Computed values

According to r2SCAN meta-GGA, vacant O site near the boundary between non-crystalline Al₂O₃ and non-crystalline In₃GaZn₂O₈ (2.6 Å into the amorphous In3GaZn2O8 from interface 1, total charge +1, reaction: H in the O vacancy → the vacancy + H on a nearby anion) (remark: one path at one site in one model; an end point may not be fully relaxed; may include a change elsewhere in the stack; more than one step, with one saddle converged; not checked against measurements) has a forward energy barrier of 1.29 eV.
At the r²SCAN+rVV10 level, the reaction Si-O + H2O → Si-OH + H-O of one molecule with one Si-O bond in ZrSiO₄ in the amorphous state (in the product formed at one bond taken as typical, 1.58 Å long, attacked Si 4-fold coordinated by O, leaving O attached to 1 Si and 1 Zr at 140° from the bond) (remark: a learned potential made the glass; other bonds change too; the attacked bond doesn't fully break) shows a Si–O distance (attacked atom to leaving atom) of 1.86 angstrom, a Si–O distance (attacked atom to the molecule's O) of 1.72 angstrom, a distance d(O–H) between the molecule's O and the H being transferred of 2.68 angstrom and an O···H distance (leaving atom to transferred atom) of 0.97 angstrom.
At the DFT (PBEsol) level, wurtzite AlN with In on 8.33% of the cation sites, with the dopants filling adjacent basal planes in turn (stress-free, Al44In4N48 cell, single domain) (remark: not checked against measurements) shows a piezoelectric stress constant e33 of 1.48 C/m², a piezoelectric stress constant e31 of -0.62 C/m², a piezoelectric stress constant e15 of -0.37 C/m² and a clamped-film piezoelectric coefficient e31,f of -1.07 C/m².
At the PBEsol ΔSCF on r²SCAN+rVV10 geometries level, an In atom (in CH3In; bonded to C, and to 2 Si of the surface) of reacted InMe3 (split into CH3In (on Si) and 2 × CH3 (on Si)) on bare Si(100) slab with p(2×2) dimer buckling (0.85 nm⁻² coverage) (remark: its lab check passed, but had no case like this; its calibration, in a metal, may not carry over; other products may be lower) shows an In 3d5/2 core-electron binding energy (CEBE) from the adsorbate-free substrate's vacuum level on a scale anchored to one measured line of 449.32 eV.
At the r²SCAN+rVV10 level, a neutral In atom on Si's site in biaxially strained (−1.5%) clean Si(001)-(2×1) (2.29 nm² surface cell) shows a mean length of the In atom's bonds to the host (in the ninth atomic layer) of 2.51 Å.
At the r²SCAN+rVV10 level, 6-atom cobalt cluster on the (100) surface of copper (most stable configuration found, no reaction with the surface) (remark: this method missed its lab check) shows an average adatom–adatom binding energy per atom of the cluster, isolated-adatom reference (positive = attractive) of 0.52 eV, a reaction energy for cluster(N) → cluster(N−1) + isolated adatom, all adsorbed of 0.81 eV, an E_bind per atom, free-atom reference (positive = stable) of 3.93 eV, a dissociation energy into adsorbed 4-atom and 2-atom clusters of 0.91 eV and a dissociation energy into adsorbed 3-atom and 3-atom clusters of 1.15 eV.
At the DD-r²SCAN level, a substitutional Co impurity at the Ti site in anatase TiO₂ (I4₁/amd) (charge-state-specific ground-state geometry) (remark: not checked against measurements) shows a (-1/-2) double acceptor level above the valence band of 2.59 eV, a pressure derivative of the (-1/-2) level position above the valence-band maximum of 21 meV/GPa and a pressure derivative of the (-1/-2) level depth below the conduction-band minimum of -23 meV/GPa.
At the r²SCAN+rVV10 level, layered hexagonal (held flat) AlN with B on 25% of the cation sites (stress-free, one quasi-random Al36B12N48 cell) (remark: not checked against measurements) shows a ΔE relative to wurtzite of 291.1 meV per formula unit.
According to LAK on r²SCAN geometries, an O atom (bonded to 3 In; 3.06 Å from the defect) at interstitial H (charge -1; as a hydroxyl; nearest metals In at 2.6 Å, In at 2.6 Å, In at 3.2 Å, Ga at 3.2 Å and In at 3.3 Å) in amorphous indium-gallium oxide (3:1 In:Ga) (remark: such values missed their lab check; a learned potential made the glass; it may ionize in a larger cell; metals trap two of the electrons, and in HSE06 such forms are almost never as stable as charge +1) has a C_Q(¹⁷O) of 3.79 MHz.
At the r2SCAN meta-GGA level, ScIr3B (Pm-3m) (r2SCAN structure) shows an areal ballistic conductance for transport normal to the (001) plane of 0.552 ×10¹⁵ S/m², an areal ballistic conductance for transport normal to the (110) plane of 0.518 ×10¹⁵ S/m² and an areal ballistic conductance for transport normal to the (111) plane of 0.533 ×10¹⁵ S/m².
At the transition-state theory on CCSD(T)//PBE0-D3(BJ) level, the gas-phase reaction Sb(OEt)3 + NH3 → Sb(NH2)(OEt)2 + EtOH (remark: not checked against measurements; the barrier from the reactants' complex may be much higher) shows a log10 k_eff (s⁻¹) per molecule at 100 Pa co-reactant pressure and 200 °C of -7.2, a log10 k_eff (s⁻¹) per molecule at 100 Pa co-reactant pressure and 300 °C of -5.7 and a log10 k_eff (s⁻¹) per molecule at 100 Pa co-reactant pressure and 400 °C of -4.6.
At the harmonic transition-state theory on optB88-vdW//rev-vdW-DF2 level, Al–I bond cleavage (Al(CH₃CH(CH₂)CH₃)2I* → Al(CH₃CH(CH₂)CH₃)2* + I*) on the Al/Sc termination of Al₃Sc(111) (remark: the same calculation in rev-vdW-DF2 missed its lab check on barriers; an adsorbate has partly split) shows a base-10 logarithm of the forward reaction rate constant in s⁻¹ at 200 °C of 12.0, a base-10 logarithm of the forward reaction rate constant in s⁻¹ at 300 °C of 12.1 and a base-10 logarithm of the forward reaction rate constant in s⁻¹ at 400 °C of 12.1.